When the etch step *NbO + *Cl → NbOCl(g) (the Nb is an adatom, and takes Cl from the terrace) on Nb(110) with 0.8 Cl/nm² on the terrace (1.23 nm² supercell) is calculated with transition-state theory on rev-vdW-DF2//r²SCAN+rVV10 (remark: not checked against measurements; its electronic state is in doubt; the products lie above the transition state; the saddle may be that of another motion), the log10 of the first-order rate constant k (s⁻¹) for crossing the barrier at 25 °C is 6.1, the log10 of the first-order rate constant k (s⁻¹) for crossing the barrier at 250 °C is 8.9 and the log10 of the first-order rate constant k (s⁻¹) for crossing the barrier at 600 °C is 10.4.
We ran transition-state theory on HSE06-D3(BJ)//r²SCAN+rVV10 on the reaction SiH3CH3(g) → SiH2CH3* + H* (dissociative adsorption) at two top atoms that surface each other across a trough (bare Si and bare Si) on H-covered Si(110) surface, apart from the reacting sites (1.25 nm² supercell) (remark: r2SCAN+rVV10 missed its lab check on barriers) and found that its base-10 logarithm of the rate constant (s⁻¹) at 800 °C, with the adsorbed state as the initial state is 12.1 and its base-10 logarithm of the rate constant (s⁻¹) at 1000 °C, with the adsorbed state as the initial state is 12.2.
When the reaction H* + H* → H2(g) (recombinative desorption; both atoms leave one Ge atom) with both atoms from the first of two neighbouring top atoms that aren't dimerised (GeH-H and SnH-H) on hydrogen-terminated Ge(001)-2×1 surface (2.56 nm² supercell) is calculated with transition-state theory on rev-vdW-DF2//r²SCAN+rVV10 (remark: r2SCAN+rVV10 missed its lab check on barriers), the base-10 logarithm of the barrier-crossing rate constant in s⁻¹ at 300 °C is 1.2, the base-10 logarithm of the barrier-crossing rate constant in s⁻¹ at 400 °C is 3.1 and the base-10 logarithm of the barrier-crossing rate constant in s⁻¹ at 500 °C is 4.5.
When the reaction BH3(g) + H* → BH2* + H2(g) (exchange with a surface group; the two bonds swap partners) at a surface Si atom on H/Si(001)-(2×1) with one subsurface C atom under the active site (2.36 nm² supercell) is calculated with transition-state theory on HSE06-D3(BJ)//r²SCAN+rVV10 (remark: not checked against measurements; a barrierless path may exist; a higher saddle may lie on the way; the saddle covers only a later part of the step; the saddle may be that of another motion), the log k (base 10, s⁻¹) relative to the beginning of the reaction pathway, T = 400 °C is 11.7.